- tetragonal barium titanate, -0.75% (001) biaxial strain: GW (G₀W₀@PBEsol) calculated energy gap 3.48 eV; vs measured: BaTiO3 (P4mm): band gap 3.1 eV (undoped, approximate)
- GeSnSe₄, two-dimensional (2D) nanosheet, biaxial in-plane strain ε = +3.2%: PBE0@PBE calculated energy gap 1.62 eV
- orthorhombic PZT 50/50 (No. 38): GGA-PBE calculated energy gap 2.26 eV
- BaSrZrSnO6 (P4/nmm): PBE0@PBE calculated energy gap 6.87 eV
- 2H-tin disulfide (No. 164), +0.8% (0001) biaxial strain: B3LYP calculated energy gap 2.35 eV; vs measured: unstrained SnS2 (P-3m1): band gap 2.28 eV (single crystal, 300 K, indirect, XPS and IPES)
- monoclinic In₂Sc₂BiYN₆ (No. 5), external pressure of 2 GPa: GLLB-SC calculated energy gap 2.40 eV
- tetragonal cobalt nickel silicide (CoNiSi₂) (No. 99): LDA calculated energy gap 0.00 eV
- monoclinic SnHfS₂Se₂ (No. 10), +3% (100) biaxial strain: HSE06 calculated energy gap 0.00 eV